| compound | method | remark | reaction threshold energy from thermochemistry at 0 K [eV] |
|---|---|---|---|
| appearance of Cl⁺ from gaseous BCl(NH₂) under electron impact (co-products: B(NH₂) + 2 e⁻) | CCSD(T)//ωB97X-D3(BJ) | not checked against measurements | 16.50 |